DFT results

RPBE//rev-vdW-DF2 run on breakdown of Mo(C₂H₅)F₄ already adsorbed on molybdenum (110) into MoF₄* and C₂H₅* (remark: DFT didn't follow the whole path) finished: activation barrier from the adsorbed reactant = 0.15 eV
RPBE-D3//r2SCAN+rVV10 run on PCl₃ on am-HfO₂ with a surface OH concentration of 6.7×10¹⁴ cm⁻², non-dissociative adsorption, θ = 0.84 nm⁻² (remark: not checked against measurements; one small patch, and a learned potential made the glass) finished: adsorption energy (negative if bound) = -0.72 eV
r²SCAN run on a-InGaZnO (In:Ga:Zn = 1:3:2), Zn atom (bonded to 4 O; 2.57 Å from the defect) at interstitial H (charge -1; as a hydroxyl; nearest metals Ga at 2.3 Å, Zn at 2.6 Å, Ga at 2.7 Å, Zn at 2.9 Å and Zn at 3.3 Å) (remark: such values missed their lab check; a learned potential made the glass; metals trap two of the electrons, and in HSE06 such forms are almost never as stable as charge +1) finished: quadrupole coupling C_Q of ⁶⁷Zn = 13.7 MHz, field-gradient asymmetry η = 0.65
HSE06-D3(BJ)//r2SCAN+rVV10 run on Si0.5Ge0.5(100)-(2×1), with one Cl on each dimer atom, reaction GeH4 → GeH3* + H*, 1.22 nm² cell (remark: r2SCAN+rVV10 missed its lab check on barriers; one random arrangement of the alloy) finished: activation barrier (from the adsorbed state) = 1.78 eV, transition-state energy (relative to the separated reactants) = 1.59 eV
r2SCAN+rVV10+SOC run on a vacancy of Sn beside a vacancy of S in free-standing monolayer 1T-SnS2 (remark: one charge is never the lowest in HSE06 (negative U); such values missed their lab check) finished: transition level above valence band (0/-1) = 2.10 eV, transition level below conduction band (0/-1) = -0.15 eV, transition level relative to the vacuum level (0/-1) = -5.01 eV
scalar-relativistic r2SCAN run on zinc–osmium neutral-atom pair in isolation, state: lowest found, ratio: interaction energy / unscreened nuclear repulsion energy (remark: not checked against measurements) finished: screening function (0.35 Å apart) = 0.0848, screening function (0.4 Å apart) = 0.0656, screening function (0.45 Å apart) = 0.0518, screening function (0.5 Å apart) = 0.0414, screening function (0.6 Å apart) = 0.0262, screening function (0.7 Å apart) = 0.0166
LC-ωPBE-D3(BJ)/SMD//B3LYP-D4 run on Si-H bond cleavage in Si(GeH₃)(OH)₂-H (a cluster model of SiGe) by F⁻ in aqueous solution, explicit solvation by 3 further H2O, 1 mol dm⁻³ etchant, by an associative mechanism (remark: this method missed its lab check) finished: Gibbs energy of the product complex relative to the separated reactants (25 °C) = -52.7 kJ/mol
detailed balance with unit sticking on optB88-vdW//rev-vdW-DF2 run on cod adsorbed on Rh(211), cod: 1,5-cyclooctadiene (remark: the same calculation in rev-vdW-DF2 missed its lab check on binding energies) finished: log10 of the desorption rate constant in s⁻¹ (200 °C) = -10.1, log10 of the desorption rate constant in s⁻¹ (300 °C) = -5.2, log10 of the desorption rate constant in s⁻¹ (400 °C) = -1.8
r2SCAN+rVV10 run on amorphous SiO2 with 4.1 F per nm², etch step (*O)2SiF2 + H2O(g) → (*O)SiF2(OH) + *OH (H2O breaking the Si-O back bond), at the Si that starts bonded to F at 1.56, F at 1.58, O at 1.60 and O at 1.61 Å, whose 1.61 Å bond breaks, 1.45 nm² cell (remark: one patch of a glass that a learned potential made; one site of one small amorphous model; the surface is metastable, as it has a lower form) finished: Si-O distance at the transition state (a bond that the reaction forms) = 1.76 Å, O-H distance at the transition state (a bond that the reaction forms) = 1.24 Å, O-H distance at the transition state (a bond that the reaction breaks) = 1.17 Å, Si-O distance at the transition state (a bond that the reaction breaks) = 1.95 Å, lower bound on the transition state's imaginary frequency = 929 cm-1
HSE run on beta-Si3N4 in P63/m, Fe on Si's site, charge 0, spin 2, about Cs symmetry, nucleus: N with 2 Si at 1.73 to 1.74 Å and 1 Fe at 1.81 Å, 1.81 Å from the atom with the most spin (remark: the ground state is unsure) finished: isotropic ¹⁴N hyperfine coupling a = -1.24 MHz, axial ¹⁴N hyperfine coupling b (A∥ = a + 2b) = -2.47 MHz, net spin on the atom (in its Voronoi cell) = -0.033 electrons, net s spin on the atom (in its PAW sphere) = -0.003 electrons, net p spin on the atom (in its PAW sphere) = -0.040 electrons
PBEsol ΔSCF on r2SCAN geometries run on wurtzite zinc(II) oxide, Cd dopant on a Zn site, charge 0, atom: O with 3 Zn at 1.95 to 1.96 Å and 1 Cd at 2.16 Å, 2.2 Å from the defect (remark: such values missed their lab check) finished: core-level O 1s binding-energy shift (relative to the perfect crystal) = -0.18 eV
BEEF-vdW on rescaled rev-vdW-DF2 geometries run on Cl in place of one N atom in the top plane of the N-terminated ε-TaN(10-11) surface, Cl moves off-site on relaxation (remark: the same calculation in rev-vdW-DF2 missed its lab check on pure metals; metastable, as the impurity lies lower away from the site) finished: substitution energy (Cl taken from gaseous HCl minus ½ H2, N returned to gaseous NH3 minus 3/2 H2) = -0.02 eV, segregation energy (from the like site 4.8 Å deep, negative if this site is favored) = -5.82 eV
HSE06-D3(BJ)//r2SCAN+rVV10 run on mono-H-terminated Si(110), one H per top-layer Si, etch step I(g) → I (on its neighbour Si), with the surface's Si-Si parted (the first reaction of I• near the Si-Si chain bond of (*Si)(*SiH)2SiI), surface area of 1.25 nm² per cell (remark: not checked against measurements; without the halogen atom's spin-orbit coupling) finished: adsorption energy before reaction (negative if bound) = -0.54 eV, reaction energy (from the separated reactants to the product) = -0.51 eV
transition-state theory on r2SCAN+rVV10 run on amorphous Al₂O₃ surface with an OH density of 7.2 nm⁻², MoO2Cl2 adsorbed on a full inhibitor layer of ethanol (bound by EtOH + OH* → C2H5O* + H2O; 5.4 per nm²), less one molecule per cell,, supercell area 1.11 nm², p_gas = 10 Pa (remark: not checked against measurements; one patch of a glass that a learned potential made; the slab has a lower form; with estimated vibrations) finished: log10 of the equilibrium fractional coverage by the intact molecule, ignoring reactions (400 °C) = -7.2
PBEsol on r2SCAN+rVV10 geometries run on rutile TiO₂ supercell (8 formula units) containing 1 oxygen vacancy and 1 Ca substituting for Ti, lowest-energy arrangement identified, zero stress, space group Cm (No. 8), axes of the ideal rutile cell with a ≤ b (remark: this method missed its lab check) finished: optical permittivity along a = 5.57, optical permittivity along b = 5.57, optical permittivity along c = 6.18
PBE0-D3(BJ)//ωB97X-D3(BJ) run on the gas-phase ion-pair formation e⁻ + c-C4H6F2 → C4H5F2⁺ (SMILES FC1(F)[CH]CC1) (rearranged) + H⁻ + e⁻, parent molecule: 1,1-difluorocyclobutane (remark: not checked against measurements) finished: thermochemical threshold energy at 0 K = 10.65 eV